Computed values

- PuRb2Si3O9 (space group No. 176): r2SCAN shifted to the HSE06 gap onset of direct absorption at 1 per μm 3.64 eV, theoretical onset above band gap 0.12 eV, onset of direct absorption at 10 per μm 5.72 eV, direct absorption at 589 nm 0.00 per μm, efficiency of an ideal solar cell 0.5 μm thick by direct absorption 0.4 %
- NiCoHf4As2 (space group No. 6): DFT-r2SCAN electrons per atom (filled shells, Hf 5d) 3.1, band centre from the Fermi level (filled shells, Hf 5d) -2.41 eV, electrons per atom (filled shells, Co 3d) 7.8, band centre from the Fermi level (filled shells, Co 3d) -2.07 eV, electrons per atom (filled shells, Ni 3d) 8.8, band centre from the Fermi level (filled shells, Ni 3d) -2.45 eV
- CoCrTaTi (space group No. 216): DFT-r2SCAN mean Bader basin volume (Ti) 9.8 Å³, mean Bader basin volume (Ta) 16.0 Å³, mean Bader basin volume (Cr) 14.1 Å³, mean Bader basin volume (Co) 15.4 Å³
- YNaSi2O6 (space group No. 15): DFT-r2SCAN nearest neighbours (Si–O) 1.59 Å, nearest neighbours (Y–O) 2.23 Å, nearest neighbours (Na–O) 2.39 Å
- BiAg5Ba6 (space group No. 71): DFT-r2SCAN resistivity times mean free path along worst axis 38.7 ×10⁻¹⁶ Ω m²
- LaBi3Se6 (space group P21/m): r2SCAN+rVV10 energy above hull 3 meV/atom, cohesive energy 3.72 eV/atom, density 7.04 g/cm³, formation energy with spin-orbit coupling -0.835 eV/atom
- GaCu2Y2 (space group No. 15): DFT-r2SCAN energy of formation -0.4 eV per atom
- MnGe(BO3)2 (space group R-3): r2SCAN+U shifted to the HSE06 gap onset of direct absorption at 1 per μm 5.31 eV, theoretical onset above band gap 0.23 eV, onset of direct absorption at 10 per μm 6.15 eV, direct absorption at 589 nm 0.00 per μm, efficiency of an ideal solar cell 0.5 μm thick by direct absorption 0.0 %
- AgSeO4 (space group No. 2): DFT-r2SCAN elastic constant (C45) 8.4 GPa, elastic constant (C46) -13.7 GPa, elastic constant (C56) -8.5 GPa
- C18H17ClFNOS (space group P21): r2SCAN+rVV10 energy above hull 222 meV/atom, cohesive energy 4.92 eV/atom, density 1.45 g/cm³
- Ni6MnW (space group No. 123): DFT-r2SCAN largest spin moment within a sphere 3.81 μB
- CeLiCsTe3 (space group No. 11): r2SCAN+rVV10 electron mass (along b) 31 m_e
- Ir3Te4S2 (space group C2/m): DFT-r2SCAN unscreened plasma energy of free electrons 1.58 eV, least unscreened plasma energy over polarisations 0.85 eV, lowest plasmon 0.48 eV, interband onset 0.61 eV, width of clear window above plasmon 0.13 eV, sunlight absorbed by an opaque piece 54 %
- SnPdLa (space group No. 62): DFT-r2SCAN plasma frequency 2.78 eV, rms Fermi velocity 2.95 ×10⁵ m/s, resistivity times mean free path 20.6 ×10⁻¹⁶ Ω m², lowest plasma frequency 2.57 eV, highest plasma frequency 3.12 eV, resistivity times mean free path along best axis 14.8 ×10⁻¹⁶ Ω m²
- FeCu2Ba2O6 (space group No. 12): r2SCAN+U mean Bader basin volume (Ba) 22.5 Å³, mean Bader basin volume (Cu) 11.2 Å³, mean Bader basin volume (Fe) 7.1 Å³, mean Bader basin volume (O) 13.1 Å³
- Pd6MnW (space group No. 123): r2SCAN + SOC magnetic anisotropy constant -0.67 MJ/m³, magnetic anisotropy energy -0.50 meV per magnetic atom, spin magnetisation 0.50 T
- RbCsSiTeSe2 (space group No. 12): r2SCAN+rVV10 energy of formation -1.1 eV per atom
- Hf2ZrN (space group Pnna): DFT-r2SCAN volume 18 Å³ per atom
- Ga3MgSr (space group No. 63): DFT-r2SCAN colour CIELAB (L*) 75, colour CIELAB (a*) 4, colour CIELAB (b*) -1, colour CIELAB (C*) 4
- Pd4CoFe (space group No. 12): DFT-r2SCAN elastic constant (C44) 59.2 GPa, elastic constant (C55) 67.2 GPa, elastic constant (C66) 76.0 GPa, elastic constant (C15) 27.0 GPa, elastic constant (C25) -40.6 GPa, elastic constant (C35) 7.4 GPa
- Zn13Ru (space group No. 12): DFT-r2SCAN resistivity times mean free path along worst axis 19.9 ×10⁻¹⁶ Ω m²
- Cr3CsS5 (space group No. 12): DFT-r2SCAN energy above hull 0.0 meV/atom, cohesive energy 4.06 eV/atom, density 4.09 g/cm³
- GaNiZrLi (space group No. 216): r2SCAN + SOC r2SCAN gap with the coupling 0.98 eV
- BaAg9In2 (space group R-3m): DFT-r2SCAN resistivity times mean free path along worst axis 22.6 ×10⁻¹⁶ Ω m²